First-principles data

## MgCr4O8 in R-3m
r²SCAN+U results
principal EFG component V_zz at the Mg site: -0.28 ×10²¹ V/m²
EFG asymmetry parameter η at the Mg site: 0.00
magnitude of C_Q(Mg): 1.34 MHz
highest nuclear quadrupole resonance frequency of magnesium: 0.401 MHz

## (H3O)Fe(AsF6)2F in Pnma
r²SCAN+U+rVV10 results
principal EFG component V_zz at the Fe site: 10.9 ×10²¹ V/m²
EFG asymmetry parameter η at the Fe site: 0.19
principal EFG component V_zz at the O site: -16.9 ×10²¹ V/m²
EFG asymmetry parameter η at the O site: 0.03
magnitude of C_Q(O): 10.5 MHz
highest nuclear quadrupole resonance frequency of oxygen: 3.14 MHz

## Cd(C4H3N2Cl)2(SCN)2 in P-1
r²SCAN+rVV10 results
principal EFG component V_zz at the Cd site: -5.62 ×10²¹ V/m²
EFG asymmetry parameter η at the Cd site: 0.87
principal EFG component V_zz at the S site: 20.8 ×10²¹ V/m²
EFG asymmetry parameter η at the S site: 0.23
magnitude of C_Q(S): 34.9 MHz
highest nuclear quadrupole resonance frequency of sulfur: 17.6 MHz

## CaLaB12 in Fm-3m
r2SCAN results
principal EFG component V_zz at the Ca site: 0.00 ×10²¹ V/m²
principal EFG component V_zz at the La site: 0.00 ×10²¹ V/m²
principal EFG component V_zz at the B site: -1.12 ×10²¹ V/m²
EFG asymmetry parameter η at the B site: 0.06
magnitude of C_Q(B): 1.10 MHz
highest nuclear quadrupole resonance frequency of boron: 0.549 MHz

## Rb3K2IrO6 in C2/m
r2SCAN results
principal EFG component V_zz at the K site: 4.17 ×10²¹ V/m²
EFG asymmetry parameter η at the K site: 0.12
magnitude of C_Q(K): 6.08 MHz
highest nuclear quadrupole resonance frequency of potassium: 3.05 MHz

## K2CuFe(CN)6 in C2/m
r2SCAN results
principal EFG component V_zz at the K site: -1.26 ×10²¹ V/m²
EFG asymmetry parameter η at the K site: 0.13
magnitude of C_Q(K): 1.84 MHz
highest nuclear quadrupole resonance frequency of potassium: 0.923 MHz
principal EFG component V_zz at the Cu site: -16.0 ×10²¹ V/m²
EFG asymmetry parameter η at the Cu site: 0.03

## CrNi2Ir in I-4m2
r2SCAN results
principal EFG component V_zz at the Cr site: -1.40 ×10²¹ V/m²
EFG asymmetry parameter η at the Cr site: 0.86
magnitude of C_Q(Cr): 5.07 MHz
highest nuclear quadrupole resonance frequency of chromium: 2.83 MHz

## Y2Ni3Al9 in Cmcm
r2SCAN results
principal EFG component V_zz at the Y site: -1.34 ×10²¹ V/m²
EFG asymmetry parameter η at the Y site: 0.75